DFT results

Q: What does r2SCAN + T-matrix and Boltzmann transport give for a Nb atom occupying a Si lattice site in β-SiC (1×10²⁰ cm⁻³ of defects in the +1 charge state, neglecting phonon-carrier scattering) (remark: this method missed its lab check on dopants that give free carriers; the defect's scattering is probably a little low; may not be converged in the phonon mesh)?
A: The lattice thermal conductivity (T = 300 K, boundary mean free path Λ_b = 20 nm) is 29.6 W/(m·K), the lattice thermal conductivity (T = 300 K, boundary mean free path Λ_b = 100 nm) is 62.8 W/(m·K) and the lattice thermal conductivity (T = 300 K, boundary mean free path Λ_b = 1000 nm) is 100 W/(m·K).

Task: estimate the HSE06 (partly with r2SCAN force constants) + T-matrix and Boltzmann transport result for a Fe atom occupying a Ga lattice site in β-Ga2O3 [C2/m] (octahedral Ga position, charge q = 0, spin moment 5 μ_B, defect density 1e20 cm⁻³, isotropic average) (remark: the same calculation in r2SCAN missed its lab check; leaves out scattering by the defect's spin or reorientation; the change in the bonds probably reaches beyond the atoms calculated).
Answer: lattice thermal conductivity at 300 K with defect scattering from the mass difference only 16.2 W/(m·K) and phonon thermal conductivity at 300 K with defect-induced force-constant changes but no mass difference 16.2 W/(m·K)